{"formula": "Sc2ZnAl3", "sg": "#194", "xc": "vdW-DF3-opt2", "density of states within about 0.4 eV of the Fermi level [states/eV per atom]": 0.702}
{"formula": "Ti4Ni3Cu", "sg": "#47", "xc": "r2SCAN meta-GGA", "density of states within about 0.2 eV of the Fermi level [states/eV per atom]": 1.261}
{"formula": "AgZnBiO4", "sg": "#82", "xc": "DFT (PBEsol)", "remark": "doubtful: the cell is unstable against strain in DFT", "elastic constant C11 [GPa]": 90.85, "elastic constant C12 [GPa]": 74.97, "elastic constant C13 [GPa]": 37.11, "elastic constant C33 [GPa]": 23.36, "elastic constant C44 [GPa]": 10.08}
{"formula": "InAuSb2", "sg": "#25", "xc": "DFT (PBEsol)", "volume [Å³/atom]": 24.4}